crystal; space group; case; functional; remark; result
Ti4C2PSe; P-6m2; -; r²SCAN; -; "lattice parameter a 3.227 angstrom; unit-cell edge length c 11.53 angstrom; D_calc 5.197 g/cm^3; mean nearest-neighbour distance 2.270 angstrom"
TiCr2AlC2 (chromium titanium aluminum carbide); P63/mmc, #194; +1% uniaxial deformation along [0001]; PBEsol; -; cell volume per atom 11 Å^3/atom
MoFe4Au; F-43m, #216; (001) in-plane biaxial strain of -2%; MACE-MPA-0 (machine-learned potential); -; cell volume per atom 13 Å^3/atom
Mn2Zn3Al3; Pmmm; -; PET-OMat-S (machine-learned potential); without LO-TO splitting; highest Γ-point phonon frequency 350 1/cm
Ba2Mg2PBiO; Cm, #8; -; SevenNet-0 (machine-learned potential); -; cell volume per atom 28 Å^3/atom
PtPd3Co4; I4/mmm; -; PET-OMat-S (machine-learned potential); without LO-TO splitting; highest Γ-point phonon frequency 229 1/cm
Li2MgSn; F-43m, #216; -; r²SCAN; -; cell volume per atom 19 Å^3/atom
MoPt2Co; Cmcm, #63; in the MoRh2Co lattice; PBEsol; -; "N(E) within ~0.2 eV of EF 1.004 states/eV per atom; spin polarization around the Fermi energy -16.54 %; largest local magnetic moment (spin contribution) 0.555 μ_B"
SrCa3O4; Pm-3m, #221; -; PBEsol; -; bulk modulus 109 GPa
InPd4BiSb2; Cc, #9; -; PET-OMat-S (machine-learned potential); -; cell volume per atom 21 Å^3/atom
LaCu2Ga2; P4/nmm, #129; -; MACE-MPA-0 (machine-learned potential); -; ΔHf -0.5 eV per atom
MnPdP; P-62m, #189; 120° spin configuration; LDA; -; "N(E) within ~0.2 eV of EF 0.772 states/eV per atom; largest local magnetic moment (spin contribution) 2.550 μ_B; relative total energy (ferromagnetic start = 0) 79.16 meV per Mn atom"
CoPtAl2; P21, #4; -1.5% uniaxial deformation along [100]; PBEsol; -; "maximum distance from Co to its first-shell neighbors 2.938 angstrom; average lateral strain 0.463 %"
FrKGaAgCl6; F-43m; -; r²SCAN; -; median optical excitation energy 9.291 eV
BAl6P2As5; Imm2; +1% biaxial strain in the (001) plane; PBEsol; -; calculated Eg 0.6 eV
Ni2CoIn2; P3m1, #156; -; LDA; -; "N(E) within ~0.2 eV of EF 1.258 states/eV per atom; spin polarization around the Fermi energy -56.61 %; largest local magnetic moment (spin contribution) 1.078 μ_B"